Compound & Symmetry & Case & Functional & E_vac − E_CBM [eV] \\
\hline
Cs2BaCd2Te4(0 1 0) slab & C2/m, monoclinic & 9.4-Å-thick slab & DFT-r2SCAN & 2.46 \\
K2TlPO4(1 0 0) slab & Imm2, orthorhombic & 11.3-Å-thick slab & HISS & 1.00 \\
Cs2LaAgI6 & - & (10-10) film, t ≈ 7 Å, outermost I atoms replaced with Cl & DFT-HSE06 & 1.91 \\
monoclinic ScOF(0 1 0) slab & P2_1/c, monoclinic & 10.2-Å-thick slab & DFT (LDA) & 1.27 \\
Cs3Te2Se2(1 1 0) slab & P-1, triclinic & 8.8-Å-thick slab & DFT-HSE06 & 2.09 \\
EuHBr(1 0 0) slab & P4/nmm, tetragonal & 10.1-Å-thick slab & DFT-HSE06 & 1.54 \\
Ba2Se3(0 0 1) slab & P-1, triclinic & 13.0-Å-thick slab & GAM & 2.58 \\
InAl2BAs4(11-20) slab & R3m, rhombohedral & 9.8-Å-thick slab & HSE12 & 4.02 \\